{"compound": "SrAg4In8", "space_group": "C2/m, no. 12", "system": "neutral Ag-on-In antisite (10-fold site), 26-atom supercell, elemental reference states", "method": "PBEsol", "ΔEf [eV]": -0.32}
{"compound": "Fr2MgH4", "space_group": "I4/mmm, no. 139", "system": "neutral H self-interstitial, 35-atom supercell, elemental reference states", "method": "HSE06", "ΔEf [eV]": 2.48}
{"compound": "Fr2NbSeBr5", "space_group": "I4mm", "system": "neutral Br-on-Nb antisite, 36-atom cell, from the pure elements", "method": "PBEsol", "ΔEf [eV]": 6.41}
{"compound": "CaAg2AlS4", "space_group": "I-42m, no. 121", "system": "neutral Al vacancy, 32-atom supercell, elemental reference states", "method": "r2SCAN", "ΔEf [eV]": 5.83}
{"compound": "ordered Cd0.4Hg0.2Zn0.4Te", "space_group": "Cm, no. 8", "system": "neutral Cd vacancy (site 2 of 2), 30-atom supercell, elemental reference states", "method": "PBEsol", "remark": "doubtful: it relaxed to a cell whose proportions differ from the given one's by over 8%", "ΔEf [eV]": 1.91}
{"compound": "HfZrTiPd2Ni2As4", "space_group": "Pm, no. 6", "system": "neutral As vacancy (7-fold site), 44-atom supercell, elemental reference states", "method": "r²SCAN+SOC", "remark": "doubtful: it includes the strain energy of another functional's geometry", "ΔEf [eV]": 3.25}
{"compound": "YTiGe", "space_group": "I4/mmm, no. 139", "system": "neutral Ge vacancy, 30-atom supercell, elemental reference states", "method": "PBEsol", "ΔEf [eV]": 3.55}
{"compound": "HfTi5N6", "space_group": "P4/mmm", "system": "neutral N vacancy (site 3 of 4), 48-atom cell, from the pure elements", "method": "HSE06", "remark": "doubtful: it includes the strain energy of another functional's geometry", "ΔEf [eV]": 2.67}
{"compound": "La2AgBi", "space_group": "P4/mmm, no. 123", "system": "neutral Ag-on-La antisite, 32-atom supercell, elemental reference states", "method": "PET-MAD-S 1.6 (machine-learned potential)", "ΔEf [eV]": 1.19}
{"compound": "ZnN2H4Te", "space_group": "P21", "system": "neutral H vacancy (site 1 of 4), 32-atom cell, from the pure elements", "method": "r2SCAN", "ΔEf [eV]": 1.47}
{"compound": "Sn3Ge7Si2", "space_group": "C2, no. 5", "system": "neutral Sn vacancy (next to 2 Ge and 2 Sn), 36-atom supercell, elemental reference states", "method": "r2SCAN", "ΔEf [eV]": 1.46}
{"compound": "Ga2AlBAs4", "space_group": "Cm", "system": "neutral As vacancy (site 4 of 4), 48-atom cell, from the pure elements", "method": "HSE06", "remark": "doubtful: it includes the strain energy of another functional's geometry", "ΔEf [eV]": 4.03}